* reaction Ni(Cp)* + H* → Ni* + CpH* on Al-terminated Ni2Al3(10-11): harmonic transition-state theory on optB88-vdW//rev-vdW-DF2 (remark: the same calculation in rev-vdW-DF2 missed its lab check on barriers; the saddle is only one stage's, and another may be higher; DFT didn't follow the whole path) log10(k_f/s⁻¹) at 200 °C, per site at unit coverages -12.8, log10(k_f/s⁻¹) at 300 °C, per site at unit coverages -8.7, log10(k_f/s⁻¹) at 400 °C, per site at unit coverages -5.9, lg(k_rev/s⁻¹) at 300 °C, site-normalised, unit coverages 0.2
* reaction Ir(Me-amd)(CO)2* → Ir(Me-amd)(CO)* + CO* on Ir(111) precovered with 5.6 CO per nm², 1.61 nm² cell, Me-amd: N,N'-dimethylacetamidinate: harmonic transition-state theory on rev-vdW-DF2 (remark: this method missed its lab check on clean surfaces' barriers; the barrier may be too high, as the path starts above the reactants' lowest state; may be too fast, as any rise to the separated fragments isn't counted) log10 of the rate constant of the forward reaction in s⁻¹ at 200 °C 9.9, log10 of the rate constant of the forward reaction in s⁻¹ at 300 °C 10.5, log10 of the rate constant of the forward reaction in s⁻¹ at 400 °C 10.9, log10 γ (reaction probability per gas-phase collision with the surface, no blocking by the layer, 300 °C) 0.0
* Al(CH3)3* → Al(CH3)2* + CH3* on Ru(10-15) with 7.4 CH3/nm² preadsorbed, 1.35 nm² cell: harmonic transition-state theory on r²SCAN+rVV10//rev-vdW-DF2 (remark: the same calculation in rev-vdW-DF2 missed its lab check on clean surfaces' barriers; a bond is so stretched that an adsorbate may be little more than its pieces; the layer rearranges into a higher form than its reference, and a lower one may exist; an adsorbed state may be short-lived; may be too fast, as any rise to the separated fragments isn't counted) log10 of the rate constant of the forward reaction in s⁻¹ at 200 °C 9.1, log10 of the rate constant of the forward reaction in s⁻¹ at 300 °C 9.8, log10 of the rate constant of the forward reaction in s⁻¹ at 400 °C 10.2
* reaction MoO2(acac)2* → MoO2(acac)* + acac* on Mo(110) precovered with 1.1 acac per nm², 1.75 nm² cell, acac: acetylacetonate: harmonic transition-state theory on rev-vdW-DF2 (remark: this method missed its lab check on clean surfaces' barriers; the program warned about an electronic state; the barrier may be far too high, as the path may not begin at the reactant's lowest pose; the search may have missed a lower arrangement of the layer; may be too fast, as any rise to the separated fragments isn't counted) log10 of the rate constant of the forward reaction in s⁻¹ at 200 °C 7.1, log10 of the rate constant of the forward reaction in s⁻¹ at 300 °C 8.1, log10 of the rate constant of the forward reaction in s⁻¹ at 400 °C 8.9
* HCOOH* → HCOO* + H* on acac-precovered Rh(111) (1.9 acac/nm²), 1.57 nm² cell, acac: acetylacetonate: harmonic transition-state theory on optB88-vdW//rev-vdW-DF2 (remark: the same calculation in rev-vdW-DF2 missed its lab check on clean surfaces' barriers) log10 of the rate constant of the forward reaction in s⁻¹ at 200 °C 11.7, log10 of the rate constant of the forward reaction in s⁻¹ at 300 °C 11.9, log10 of the rate constant of the forward reaction in s⁻¹ at 400 °C 12.1, lg(k_rev/s⁻¹) at 300 °C, site-normalised, unit coverages 7.3
* the reaction Ta(CH3)3Cl2* + H* → Ta(CH3)2Cl2* + CH4* on Si-terminated TaSi2(10-12) precovered with 13.8 H per nm², 1.53 nm² cell: harmonic transition-state theory on RPBE//rev-vdW-DF2 (remark: the surface itself rearranges; the layer rearranges into a higher form than its reference, and a lower one may exist; may be too fast, as any rise to the separated fragments isn't counted) log10(k_f/s⁻¹) at 200 °C, per site at unit coverages -6.7, log10(k_f/s⁻¹) at 300 °C, per site at unit coverages -3.4, log10(k_f/s⁻¹) at 400 °C, per site at unit coverages -1.1
* reaction Hf(NH2)Cp2Cl* → Hf(HCl)Cp2(NH)* on Hf/N-terminated HfN(100): harmonic transition-state theory on optB88-vdW//rev-vdW-DF2 (remark: the same calculation in rev-vdW-DF2 missed its lab check on barriers; the barrier may be far too high, as the path may not begin at the reactant's lowest pose; the path's real top is probably higher; probably too high; only an estimate, as no saddle converged; a reactant or product has no intact minimum) log10 of the rate constant of the forward reaction in s⁻¹ at 200 °C -27.0, log10 of the rate constant of the forward reaction in s⁻¹ at 300 °C -19.6, log10 of the rate constant of the forward reaction in s⁻¹ at 400 °C -14.3
* reaction Mo(cyclo[CCHCHCHCH])(Cp)* → Mo(Cp)* + cyclo[CCHCHCHCH]* on Si-terminated hexagonal MoSi2(10-11): harmonic transition-state theory on r²SCAN+rVV10//rev-vdW-DF2 (remark: the same calculation in rev-vdW-DF2 missed its lab check on barriers; the saddle has no imaginary mode on a rigid slab) log10 of the rate constant of the forward reaction in s⁻¹ at 200 °C 9.2, log10 of the rate constant of the forward reaction in s⁻¹ at 300 °C 9.8, log10 of the rate constant of the forward reaction in s⁻¹ at 400 °C 10.3, lg(k_rev/s⁻¹) at 300 °C, site-normalised, unit coverages 6.4
* dissociation of adsorbed SiH3CH3 into adsorbed SiH2CH3 and H on the I-covered, Si-terminated NbSi2(10-12) surface (5.2 I nm⁻²), 1.53 nm² cell: harmonic transition-state theory on rev-vdW-DF2 (remark: this method missed its lab check on clean surfaces' barriers; the surface itself rearranges; an adsorbed state may be short-lived; the layer rearranges into a higher form than its reference, and a lower one may exist) log10 of the rate constant of the forward reaction in s⁻¹ at 200 °C 10.8, log10 of the rate constant of the forward reaction in s⁻¹ at 300 °C 10.8, log10 of the rate constant of the forward reaction in s⁻¹ at 400 °C 10.8
* SiHCl3(ads) → SiCl3(ads) + H(ads) on Ti5Si3(0001) with mixed Si/Ti termination: harmonic transition-state theory on RPBE//rev-vdW-DF2 (remark: the program warned about an electronic state; it probably has a faster way to split) log10 of the rate constant of the forward reaction in s⁻¹ at 200 °C 9.2, log10 of the rate constant of the forward reaction in s⁻¹ at 300 °C 9.8, log10 of the rate constant of the forward reaction in s⁻¹ at 400 °C 10.2, lg(k_rev/s⁻¹) at 300 °C, site-normalised, unit coverages -0.9, log10 of the reactive uptake coefficient per gas-surface collision at T = 300 °C 0.0
* elementary step Al(CH3CH(CH2)CH3)(C5H4Et)* -> Al(C5H4Et)* + CH3CH(CH2)CH3* over Al/Ru-terminated RuAl(110): harmonic transition-state theory on rev-vdW-DF2 (remark: this method missed its lab check on barriers; an adsorbate's ring lies on the surface, and has nearly left its metal) log10 of the rate constant of the forward reaction in s⁻¹ at 200 °C 6.2, log10 of the rate constant of the forward reaction in s⁻¹ at 300 °C 7.3, log10 of the rate constant of the forward reaction in s⁻¹ at 400 °C 8.0
* the reaction Al(CH3)2Cl* → Al(CH3)2* + Cl* on Al-terminated Al3Ti(110) precovered with 17.1 Al per nm², 1.4 nm² cell: harmonic transition-state theory on rev-vdW-DF2 (remark: this method missed its lab check on clean surfaces' barriers; may be too fast, as any rise to the separated fragments isn't counted) log10 of the rate constant of the forward reaction in s⁻¹ at 200 °C 9.3, log10 of the rate constant of the forward reaction in s⁻¹ at 300 °C 10.0, log10 of the rate constant of the forward reaction in s⁻¹ at 400 °C 10.5, log10 of the reactive uptake coefficient per gas-surface collision at T = 300 °C -0.1
* reaction TiCp2* + H* → Ti(Cp)* + CpH* on Si-terminated C49-TiSi2(021) (axes a < c < b): harmonic transition-state theory on rev-vdW-DF2 (remark: this method missed its lab check on barriers; the surface itself rearranges; the saddle is only one stage's, and another may be higher; DFT didn't follow the whole path) log10(k_f/s⁻¹) at 200 °C, per site at unit coverages 2.4, log10(k_f/s⁻¹) at 300 °C, per site at unit coverages 4.2, log10(k_f/s⁻¹) at 400 °C, per site at unit coverages 5.5
* reaction RhCl(CO)2* + Si* → Rh(CO)2* + SiCl* on Si-terminated MnP-type RhSi(011) (axes b < a < c) precovered with 12.6 Si per nm², 1.58 nm² cell: harmonic transition-state theory on optB88-vdW//rev-vdW-DF2 (remark: the same calculation in rev-vdW-DF2 missed its lab check on clean surfaces' barriers; the surface itself rearranges; an adsorbed state may be short-lived; it may split as it lands; the search may have missed a lower arrangement of the layer; may be too fast, as any rise to the separated fragments isn't counted) log10(k_f/s⁻¹) at 200 °C, per site at unit coverages 8.3, log10(k_f/s⁻¹) at 300 °C, per site at unit coverages 9.1, log10(k_f/s⁻¹) at 400 °C, per site at unit coverages 9.7
* reaction Co(CH3CH(CH2)NC(CH3)NCH(CH3)CH3)* → Co* + CH3CH(CH2)NC(CH3)NCH(CH3)CH3* on Co/Si-terminated CoSi(100) precovered with 15.4 Si per nm², 1.56 nm² cell: harmonic transition-state theory on r²SCAN+rVV10//rev-vdW-DF2 (remark: the same calculation in rev-vdW-DF2 missed its lab check on clean surfaces' barriers; the surface itself rearranges; the layer rearranges into a higher form than its reference, and a lower one may exist; the layer is metastable; the slab's lower magnetic state isn't used) log10 of the rate constant of the forward reaction in s⁻¹ at 200 °C 0.4, log10 of the rate constant of the forward reaction in s⁻¹ at 300 °C 2.6, log10 of the rate constant of the forward reaction in s⁻¹ at 400 °C 4.1
* dissociation of adsorbed MoO2Br2 into adsorbed MoO2Br and Br on the Mo-covered, Si-terminated Mo3Si(110) surface (17.7 Mo nm⁻²), 1.35 nm² cell: harmonic transition-state theory on rev-vdW-DF2 (remark: this method missed its lab check on clean surfaces' barriers; it may split as it lands; may be too fast, as any rise to the separated fragments isn't counted) log10 of the rate constant of the forward reaction in s⁻¹ at 200 °C 11.8, log10 of the rate constant of the forward reaction in s⁻¹ at 300 °C 11.9, log10 of the rate constant of the forward reaction in s⁻¹ at 400 °C 12.0